First-principles data

Compound & Symmetry & Case & Functional & Result \\
\hline
YMo$_4$N$_5$ & P4/mmm & ε_[001] = -1.5%, uniaxial & PBEsol & mean lateral strain ε$_{lat}$ 0.571 % \\
FeCo$_3$ & Pmmm & - & PBEsol & density of states N(E) averaged over approximately E$_F$ ± 0.2 eV 1.001 states/eV per atom; average Fermi velocity 3.047 10⁵ m/s; spin polarization near the Fermi level -55.64 %; highest spin magnetic moment among all atomic sites 2.440 μB; ħω_p (directional average) 6.322 eV; direction-averaged ρλ 6.234 10⁻¹⁶ Ω m² \\